DFT results

Within r2SCAN+rVV10, a C atom (in C11H20O2; bonded to O and 2 C, and to C of the surface) of reacted 2,2,6,6-tetramethyl-3,5-heptanedione (enol) (turned into C12H23O2 (with CH3 from the slab, on Si)) on amorphous SiO2 bearing 4.1 silicon-bound CH3 groups per square nanometer (surface coverage 0.34 nm⁻²) (remark: one small patch, and a learned potential made the glass; other products may be lower) is found to have a bond length C-O of 1.45 Å, a shortest bond length C-C of 1.51 Å, a longest bond length C-C of 1.57 Å, a bond length C-C (to the surface) of 1.52 Å and a height above the adsorbate-free surface's top heavy atom of 0.5 Å. A C atom (in CO; bonded to O, and to 2 W of the surface) of reacted CoCp(CO)2 (split into C6H5CoO (on W) and CO (on W)) on clean W(110) (surface coverage 0.88 nm⁻²) was studied in r2SCAN+rVV10 (remark: other products may be lower), where its bond length C-O equals 1.17 Å, its shortest bond length C-W (to the surface) equals 2.01 Å, its longest bond length C-W (to the surface) equals 2.60 Å and its height above the adsorbate-free surface's top heavy atom equals 1.8 Å. Within r2SCAN+rVV10, a C atom (bonded to O and 2 C, and to O of the surface) of intact adsorbed hexafluoroacetylacetone (enol) on amorphous HfO2 with 6.7 OH groups/nm² (surface coverage 0.84 nm⁻²) (remark: one small patch, and a learned potential made the glass; at best metastable, as a reacted form is lower; a bond of the surface opens) is found to have a bond length C-O of 1.43 Å, a shortest bond length C-C of 1.49 Å, a longest bond length C-C of 1.54 Å, a bond length C-O (to the surface) of 1.39 Å and a height above the adsorbate-free surface's top heavy atom of -0.6 Å.